Calculated properties

Crystal & Symmetry & Case & Theory & Remark & Result \\
\hline
thermal atomic layer deposition of molybdenum from Mo(N(CH3)2)4 and O3 on the Mo(111) surface & - & doses: 10 Pa for 2 s then 100 Pa for 10 s, with 5 s purges & a mean-field microkinetic model on rev-vdW-DF2 (worse than guessing on published processes) & this model missed its lab check; the growth of metal is probably false, as such processes give oxides; the model has no sink for the precursor's carbon, so any that stays limits growth; saturation is unsure, as dense layers rebuild the surface; by-products leave only because the model's crowding weakens their binding; self-limited growth & net Mo growth per cycle at 300 °C 1.5 atoms/nm²; net Mo growth per cycle at 400 °C 2.3 atoms/nm² \\
amorphous InGaZnO4 generated with a cooling rate of 3 K/ps & - & O atom (of a hydroxyl; neighbours Zn at 2.02 Å (which has 4 O), In at 2.15 Å (6 O), In at 2.46 Å (6 O); H at 0.969 Å; 0.97 Å from the defect) at interstitial H (charge +1; as a hydroxyl; nearest metals Zn at 2.4 Å, In at 2.6 Å, In at 2.7 Å, In at 2.8 Å and In at 2.8 Å), broadened by 1 eV, energy scale aligned to the experimental peak of ZnO & LAK with a full core hole on r2SCAN geometries & not checked against measurements; a learned potential made the glass & O K-edge σ_abs at peak 1 of 2 1.43 Mb; X-ray absorption cross-section σ at the 2nd of 2 O K-edge peaks 0.74 Mb \\
ZnTe (F-43m) with Na on 6.25% of the Zn sites (1.1×10²¹ cm⁻³) & - & periodic array of neutral dopants, at the undoped r2SCAN+rVV10 lattice, no spin-orbit coupling & LAK on r2SCAN geometries & the same calculation in HSE06 missed its lab check & Burstein–Moss shift of the undoped host at the same hole concentration in the rigid-band approximation 0.454 eV; optical effective mass m*_opt (undoped host, rigid bands, same hole concentration) 0.548 m₀; bare plasma frequency ω_p of the pristine host under rigid-band p-type doping to the same carrier density 1.67 eV \\
amorphous mixed oxide of indium, gallium and zinc in the atomic proportions 4:1:1 & - & In atom (bonded to 6 O at 2.12 to 2.34 Å), no defects, quench #6 & LAK on r2SCAN geometries & such values missed their lab check, which had only other elements; a learned potential made the glass & ¹¹⁵In quadrupole coupling C_Q (eQV_zz/h) -188 MHz \\
amorphous SiO2 with 2.1 OSiMe3 and 2.1 OH per nm² & - & etch step (*O)3Si(OH) + HF(g) + NH3(g) → (*O)2SiF(OH) + *OH + NH3(g) (HF breaking the Si-O back bond, with NH3 as the proton's relay), at the Si that starts bonded to O at 1.60, O at 1.61, O at 1.62 and O at 1.65 Å, whose 1.61 Å bond breaks, 1.45 nm² cell & r2SCAN+rVV10 & not checked against measurements; a better way to the gas may need less; one patch of a glass that a learned potential made; one site of one small amorphous model & desorption energy of the gas-phase product 0.63 eV \\
β-Ga2O3 & C2/m & Sn on Ga's site next to Zn on Ga's site, charge +1, spin 1/2, on the Ga site with 4 O at a mean 1.84 Å and the Ga site with 6 O at a mean 2.00 Å, about Cs symmetry, nucleus: Ga with 6 O at 1.92 to 2.08 Å, 2.05 Å from the atom with the most spin, mean of 2 alike & DD-PBE0 on HSE06 geometries & the isotropic part lacks core polarization & ⁶⁹Ga isotropic hyperfine coupling -49.9 MHz; Ga-69 dipolar hyperfine constant A_dip (A∥ = A_iso + 2A_dip) -0.61 MHz \\
diamond cubic Si & Fd-3m & Pt on Si's site next to Sb on Si's site, in its lowest form at each charge & r2SCAN & the spin is unsure & (+/0) charge transition level above the VBM 0.39 eV; pressure coefficient of the (+1/0) transition level relative to the valence band maximum 2 meV/GPa; pressure coefficient of the energy separation from the (+1/0) level up to the CBM -20 meV/GPa \\
polar orthorhombic (Pca21) Hf0.5Zr0.5O2 with Al on 6.25% of the cation sites and W on 3.12% of the cation sites & - & fully relaxed, one Zr15Hf14Al2WO64 SQS, uniform shift-across (SA) switching path through Pbcm, O passing through the cation planes & r2SCAN+rVV10 & not checked against measurements & polarization reversal barrier 152.2 meV per formula unit; total energy change on polarization reversal with the dopant configuration frozen 8.7 meV per formula unit; P_s along c (ΔP/2) 77.6 μC/cm2 \\
gaseous Al(Me-amd) & - & name: (N,N'-dimethylacetamidinato)aluminium & binary-encounter-Bethe (BEB) theory on G0W0 levels//ωB97X-D3(BJ) & not checked against measurements & total electron-impact ionization cross section at 50 eV 18.8 Å²; total electron-impact ionization cross section at 70 eV 19.4 Å²; total electron-impact ionization cross section at 100 eV 18.5 Å²; total electron-impact ionization cross section at 200 eV 14.4 Å²; total electron-impact ionization cross section at 500 eV 8.30 Å²; total electron-impact ionization cross section at 1000 eV 5.00 Å² \\
amorphous HfO2 on amorphous In3GaZn2O8 & - & O atom (bonded to 1 Zn at 1.98 Å and 2 Hf at 2.02 to 2.04 Å; 2.2 Å from the defect's centre; 1.5 Å into the amorphous HfO2 from the interface) at an O vacancy with added NH (charge +2; 0.4 Å into the amorphous In3GaZn2O8 from the interface) in a stack & PBEsol ΔSCF on HSE06 geometries & atoms' shifts narrowly missed their lab check; one small model of the interface; includes a wider rearrangement of the stack; the passivant doesn't stay bonded at the defect; a lower structure may be missing & ΔBE (O 1s, same atom, with defect minus without) 0.54 eV; O 1s ΔBE, initial-state part (with defect minus without, same atom) 0.45 eV; final-state contribution to the O 1s core-level shift relative to the same atom without the defect 0.09 eV \\
Si36O75H6 model of amorphous SiO2 with a 1:6 OH-to-Si ratio & - & reaction Si-O + HBr → Si-Br + H-O of one molecule with one Si-O bond, attack on the Si of an SiO4 unit at one 1.64 Å bond chosen for a low saddle point, leaving O shared by 2 Si with a bridging angle of 125° & r2SCAN+rVV10 & the glass is a bond-switching model & zero-point energy correction to the pre-reaction complex energy (relative to the free gas and the empty glass) 0.04 eV; change in zero-point energy on reaction (from the free molecule and the empty glass) 0.14 eV \\
monoclinic hafnium oxide & - & Lu_{Hf}-C_{O} complex, charge +2, spin 1/2, on the O site with 3 Hf at a mean 2.08 Å, about C1 symmetry, nucleus: Hf with 6 O at 2.06 to 2.22 Å and 1 C at 2.30 Å, 2.3 Å from the atom with the most spin & PBEsol on HSE06 geometries & the isotropic part lacks core polarization & ¹⁷⁷Hf Fermi contact hyperfine interaction 32.1 MHz; dipolar ¹⁷⁷Hf hyperfine coupling constant T (A∥ = a_iso + 2T) 11.1 MHz \\
B at the Σ13 (320)[001] symmetric tilt grain boundary in fcc Cu & - & interstitial, 1.45 solute atoms per nm² & r2SCAN + Landauer transport & this method missed its lab check on pure metals' clean boundaries; may not be converged & added area-specific resistance vs. the undoped boundary 0.059 fΩ m²; area-specific resistance 0.177 fΩ m²; average electron reflection coefficient 17.1 %; Landauer–Büttiker conductance per unit area 0.9664 ×10¹⁵ S/m² \\
t-zirconia & - & Co_{Zr} center, Δμ_i = 0 for all elements, relative to the elemental phases & r2SCAN with HSE06 band edges & not checked against measurements & defect formation energy with E_F halfway between the VBM and CBM 8.10 eV; defect charge state q (E_F at midgap) -2 e \\
orthorhombic Hf0.5Zr0.5O2(100) on amorphous Al2O3 & - & O atom (bonded to 2 Al at 1.85 to 1.94 Å, 1 Hf at 2.32 Å and 1 Zr at 2.34 Å; 2.4 Å from the defect's centre; 0.3 Å into the amorphous Al2O3 from the interface) at an O vacancy (charge -1; spin moment 1 μB; at the interface) in a stack & r2SCAN ΔSCF on HSE06 geometries & atoms' shifts narrowly missed their lab check; one small model of the interface; the alloy is an ordered stand-in; the mean of any spin-split line & ΔBE (O 1s, same atom, with defect minus without) -0.22 eV \\
cubic gallium arsenide & - & V_{Ga}-B_{Ga} complex, charge -1, spin 1, about Cs symmetry, nucleus: B with 4 As at 2.12 to 2.16 Å, part of the defect, 2.12 Å from the atom with the most spin & HSE06 & in a test radical the isotropic part was over 25% off the all-electron value & smallest-magnitude ¹¹B A-tensor principal component -2.15 MHz; intermediate-magnitude principal value of A(¹¹B) -3.97 MHz; largest-magnitude principal value of the ¹¹B hyperfine tensor -4.11 MHz; core spin-polarisation contribution to the ¹¹B Fermi contact term -0.10 MHz \\